With HSE06 + spin-orbit coupling, we obtain for free carriers (electrons) in orthorhombic Ba2 Ca1 N4 W1 (Fddd) a Seebeck coefficient at 300 K and a carrier concentration of 1e+18 cm⁻³ of -567 uV/K, a Seebeck coefficient at 300 K and a carrier concentration of 1e+19 cm⁻³ of -372 uV/K, a Seebeck coefficient at 300 K and a carrier concentration of 1e+20 cm⁻³ of -192 uV/K and a Seebeck coefficient at 300 K and a carrier concentration of 1e+21 cm⁻³ of -67 uV/K.

Calculations on free carriers (electrons) in cubic Dy1 Ni1 Sb1 (F-43m) with r²SCAN + spin-orbit coupling (remark: The undoped crystal's own electrons and holes change the coefficient by 10 μV/K or more up to 10¹⁹ per cm³ at 600 K and up to 10²⁰ at 900 K, and the second set's often at heavier doping and lower temperature too. Those values, of which some even have their sign reversed, hang on the gap, and on giving electrons and holes the same relaxation time. In the DFT code and without spin-orbit coupling, HSE06 gives these bands a gap of 0.45 eV) yield a Seebeck coefficient at 300 K and a carrier concentration of 1e+18 cm⁻³ of -611 uV/K, a Seebeck coefficient at 300 K and a carrier concentration of 1e+19 cm⁻³ of -414 uV/K, a Seebeck coefficient at 300 K and a carrier concentration of 1e+20 cm⁻³ of -219 uV/K and a Seebeck coefficient at 300 K and a carrier concentration of 1e+21 cm⁻³ of -62 uV/K.

Calculations on hole carriers in hexagonal Cs2 Ni3 S4 (P6_3/mmc) with HSE06 + spin-orbit coupling yield a Seebeck coefficient at 300 K and a carrier concentration of 1e+18 cm⁻³ of 630 uV/K, a Seebeck coefficient at 300 K and a carrier concentration of 1e+19 cm⁻³ of 431 uV/K, a Seebeck coefficient at 300 K and a carrier concentration of 1e+20 cm⁻³ of 233 uV/K and a Seebeck coefficient at 300 K and a carrier concentration of 1e+21 cm⁻³ of 59 uV/K.

With r²SCAN + spin-orbit coupling, we obtain for electrons in CdSe (Fm-3m) (remark: The undoped crystal's own electrons and holes change the coefficient by 10 μV/K or more up to 10¹⁹ per cm³ at 300 K, up to 10²⁰ at 600 K and up to 10²⁰ at 900 K, and the second set's often at heavier doping and lower temperature too. Those values, of which some even have their sign reversed, hang on the overlap, and on giving electrons and holes the same relaxation time. r2SCAN can close a real gap. HSE06 gives these bands a gap of 0.27 eV) a Seebeck coefficient at 300 K and a carrier concentration of 1e+18 cm⁻³ of 22 uV/K, a Seebeck coefficient at 300 K and a carrier concentration of 1e+19 cm⁻³ of -2 uV/K and a Seebeck coefficient at 300 K and a carrier concentration of 1e+20 cm⁻³ of -56 uV/K.

Calculations on hole carriers in rhombohedral Bi3 Sb1 Te6 (R-3m) with r²SCAN + spin-orbit coupling (remark: The undoped crystal's own electrons and holes change the coefficient by 10 μV/K or more up to 10¹⁹ per cm³ at 300 K, up to 10²⁰ at 600 K and up to 10²⁰ at 900 K, and the second set's often at heavier doping and lower temperature too. Those values hang on the gap, and on giving electrons and holes the same relaxation time. r2SCAN usually makes a gap too narrow. HSE06 gives these bands a gap of 0.12 eV) yield a Seebeck coefficient at 300 K and a carrier concentration of 1e+18 cm⁻³ of 144 uV/K, a Seebeck coefficient at 300 K and a carrier concentration of 1e+19 cm⁻³ of 250 uV/K, a Seebeck coefficient at 300 K and a carrier concentration of 1e+20 cm⁻³ of 116 uV/K and a Seebeck coefficient at 300 K and a carrier concentration of 1e+21 cm⁻³ of 33 uV/K.

With r²SCAN + spin-orbit coupling, we obtain for electrons in CaCd2As2 (P-3m1) (remark: The undoped crystal's own electrons and holes change the coefficient by 10 μV/K or more up to 10¹⁸ per cm³ at 900 K, and the second set's often at heavier doping and lower temperature too. Those values hang on the gap, and on giving electrons and holes the same relaxation time. r2SCAN usually makes a gap too narrow. HSE06 gives these bands a gap of 0.87 eV) a Seebeck coefficient at 300 K and a carrier concentration of 1e+18 cm⁻³ of -205 uV/K, a Seebeck coefficient at 300 K and a carrier concentration of 1e+19 cm⁻³ of -87 uV/K and a Seebeck coefficient at 300 K and a carrier concentration of 1e+20 cm⁻³ of -45 uV/K.

Calculations on free carriers (electrons) in trigonal Ba3 O8 Si2 Sr1 (P-3m1) with r²SCAN + spin-orbit coupling yield a Seebeck coefficient at 300 K and a carrier concentration of 1e+18 cm⁻³ of -590 uV/K, a Seebeck coefficient at 300 K and a carrier concentration of 1e+19 cm⁻³ of -395 uV/K, a Seebeck coefficient at 300 K and a carrier concentration of 1e+20 cm⁻³ of -214 uV/K and a Seebeck coefficient at 300 K and a carrier concentration of 1e+21 cm⁻³ of -69 uV/K.

Calculations on free carriers (electrons) in triclinic C4H12F2Ga2N2O8P2 (P-1) with r²SCAN + spin-orbit coupling yield a Seebeck coefficient at 300 K and a carrier concentration of 1e+18 cm⁻³ of -453 uV/K, a Seebeck coefficient at 300 K and a carrier concentration of 1e+19 cm⁻³ of -259 uV/K, a Seebeck coefficient at 300 K and a carrier concentration of 1e+20 cm⁻³ of -97 uV/K and a Seebeck coefficient at 300 K and a carrier concentration of 1e+21 cm⁻³ of -21 uV/K.

With r²SCAN + spin-orbit coupling, we obtain for hole carriers in tetragonal As4 Cd2 Ge1 Si1 (I-4) (remark: The undoped crystal's own electrons and holes change the coefficient by 10 μV/K or more up to 10¹⁸ per cm³ at 900 K, and the second set's often at heavier doping and lower temperature too. Those values hang on the gap, and on giving electrons and holes the same relaxation time. r2SCAN usually makes a gap too narrow. HSE06 gives these bands a gap of 1.01 eV) a Seebeck coefficient at 300 K and a carrier concentration of 1e+18 cm⁻³ of 353 uV/K, a Seebeck coefficient at 300 K and a carrier concentration of 1e+19 cm⁻³ of 192 uV/K, a Seebeck coefficient at 300 K and a carrier concentration of 1e+20 cm⁻³ of 103 uV/K and a Seebeck coefficient at 300 K and a carrier concentration of 1e+21 cm⁻³ of 44 uV/K.

Calculations on hole carriers in orthorhombic Bi1 Li1 Sr1 (Pnma) with r²SCAN + spin-orbit coupling (remark: The undoped crystal's own electrons and holes change the coefficient by 10 μV/K or more up to 10¹⁸ per cm³ at 600 K and up to 10¹⁹ at 900 K, and the second set's often at heavier doping and lower temperature too. Those values hang on the gap, and on giving electrons and holes the same relaxation time. r2SCAN usually makes a gap too narrow. HSE06 gives these bands a gap of 0.50 eV) yield a Seebeck coefficient at 300 K and a carrier concentration of 1e+18 cm⁻³ of 313 uV/K, a Seebeck coefficient at 300 K and a carrier concentration of 1e+19 cm⁻³ of 150 uV/K and a Seebeck coefficient at 300 K and a carrier concentration of 1e+20 cm⁻³ of 54 uV/K.

Calculations on free carriers (electrons) in orthorhombic Ba1 F4 H2 O2 Te1 (Pmn2_1) with HSE06 + spin-orbit coupling (remark: The electrons are so heavy that they may hop rather than move in bands, which the calculation assumes) yield a Seebeck coefficient at 300 K and a carrier concentration of 1e+18 cm⁻³ of -756 uV/K, a Seebeck coefficient at 300 K and a carrier concentration of 1e+19 cm⁻³ of -558 uV/K, a Seebeck coefficient at 300 K and a carrier concentration of 1e+20 cm⁻³ of -361 uV/K and a Seebeck coefficient at 300 K and a carrier concentration of 1e+21 cm⁻³ of -164 uV/K.

With r²SCAN + spin-orbit coupling, we obtain for hole carriers in rhombohedral Bi6 O12 W1 (R-3) a Seebeck coefficient at 300 K and a carrier concentration of 1e+18 cm⁻³ of 540 uV/K, a Seebeck coefficient at 300 K and a carrier concentration of 1e+19 cm⁻³ of 344 uV/K, a Seebeck coefficient at 300 K and a carrier concentration of 1e+20 cm⁻³ of 167 uV/K and a Seebeck coefficient at 300 K and a carrier concentration of 1e+21 cm⁻³ of 66 uV/K.